Within HSE06, tetragonal SrMn₂C₂ (space group I4/mmm, #139) is found to have a calculated energy band gap of 0.00 eV. monoclinic NaLiZnGeSe₄ (space group Pc, #7) was studied in vdW-DF3-opt2 (remark: doubtful: it includes the strain energy of another functional's geometry), where its enthalpy of mixing ΔH_mix from the Pc end members Li₂ZnGeSe₄ and Na₂ZnGeSe₄ equals 22.73 meV/atom. Within OFR2, MnRhPtAu (space group Pmmm) is found to have a calculated energy band gap of 0.00 eV. Within r²SCAN+D3(BJ)-ATM, monoclinic Ba₂Sn₃O₈ (space group C2/m, #12) (-1.5% biaxial strain in the (001) plane) is found to have a calculated min. direct gap of 3.463 eV. Within r2SCAN, tetragonal RhCu (space group P4/nmm, #129) is found to have a D(E) averaged from about 0.2 eV below to about 0.2 eV above EF of 0.944 states/eV per atom, an average Fermi velocity of 3.051 10⁵ m/s, a directionally averaged bare plasma frequency of 4.939 eV, a ħω_p,ab of 5.104 eV, a bare c-axis plasma frequency ωp,c of 4.590 eV and a direction-averaged resistivity scaling figure of merit (ρ0λ) of 8.735 10⁻¹⁶ Ω m². Mn2GeSe4 (space group Cmmm) (on the lattice of Mn2SnSe4) was studied in AM05, where its total magnetic moment per atom equals 0.00 Bohr magnetons per atom. LaTlO3 (space group P63/mmc) was studied in r²SCANh, where its calculated min. direct gap equals 2.797 eV. tetragonal Ba₂Sr₂As₂O (space group I4/mmm, #139) was studied in PBEsol, where its CBM effective mass equals 0.17 m₀.